Computed values

- Si, H_i, charge 0, spin 1/2, about D3d symmetry, nucleus: Si with 4 Si at 2.36 Å, 6.68 Å from the atom with the most spin, mean of 6 alike: PBEsol on HSE06 geometries (remark: this charge is never the stable one; probably depends on the cell's size; rough, as it's sensitive to the k-mesh; the isotropic part lacks core polarization) isotropic ²⁹Si hyperfine coupling a -9.29 MHz, axial ²⁹Si hyperfine coupling b (A∥ = a + 2b) -0.02 MHz
- 4H-CSi, v_C-v_Si complex, 4H polytype, charge -1, spin 1/2, on the quasi-cubic site of C and the quasi-cubic site of Si, about Cs symmetry, nucleus: Si with 4 C at 1.81 to 1.91 Å, 3.67 Å from the atom with the most spin, mean of 2 alike: r2SCAN on HSE06 geometries (remark: the isotropic part lacks core polarization) isotropic ²⁹Si hyperfine coupling a 6.02 MHz, axial ²⁹Si hyperfine coupling b (A∥ = a + 2b) -0.21 MHz
- N2OSi2 in Cmc21, Fe_Si, charge 0, spin 2, about C1 symmetry, nucleus: Si with 1 O at 1.62 Å and 3 N at 1.72 to 1.73 Å, 3.14 Å from the atom with the most spin: DD-PBE0 on HSE06 geometries (remark: the isotropic part lacks core polarization) isotropic ²⁹Si hyperfine coupling a -4.50 MHz, axial ²⁹Si hyperfine coupling b (A∥ = a + 2b) -0.72 MHz
- α-quartz O2Si, Sn_Si-F_i complex, charge 0, spin 1/2, about C1 symmetry, nucleus: Si with 4 O at 1.59 to 1.68 Å, 1.68 Å from the atom with the most spin: HSE06 hybrid DFT (remark: HSE06, which gave the structure, may spread the hole too far; the isotropic part lacks core polarization) isotropic ²⁹Si hyperfine coupling a 23.9 MHz, axial ²⁹Si hyperfine coupling b (A∥ = a + 2b) -0.63 MHz
- beta-N4Si3, Si_N-v_N complex, charge -1, spin 1/2, on the N site with 3 Si at a mean 1.74 Å and the N site with 3 Si at a mean 1.74 Å, about C1 symmetry, nucleus: Si with 3 Si at 2.17 to 2.21 Å, part of the defect, 2.54 Å from the atom with the most spin: PBEsol on HSE06 geometries (remark: this charge is never the stable one; the isotropic part lacks core polarization) isotropic ²⁹Si hyperfine coupling a -140 MHz, axial ²⁹Si hyperfine coupling b (A∥ = a + 2b) 3.10 MHz
- zircon-type HfO4Si, H_i-H_i complex, charge -1, spin 1/2, about C2 symmetry, nucleus: Si with 4 O at 1.63 to 1.64 Å, 2.22 Å from the atom with the most spin, mean of 2 alike: r2SCAN on HSE06 geometries (remark: this charge is never the stable one; the isotropic part lacks core polarization) isotropic ²⁹Si hyperfine coupling a 7.26 MHz, axial ²⁹Si hyperfine coupling b (A∥ = a + 2b) -0.89 MHz
- zinc-blende SiGe in F-43m, C on Si's site next to a vacancy of Si, an ordered alloy, charge -1, spin 1/2, about Cs symmetry, nucleus: Si with 4 Ge at 2.39 to 2.50 Å, 4.29 Å from the atom with the most spin, mean of 2 alike: r2SCAN on HSE06 geometries (remark: the ground state is unsure; may be spin-contaminated; rough, as it's sensitive to the k-mesh; the isotropic part lacks core polarization) isotropic ²⁹Si hyperfine coupling a 5.66 MHz, axial ²⁹Si hyperfine coupling b (A∥ = a + 2b) 1.43 MHz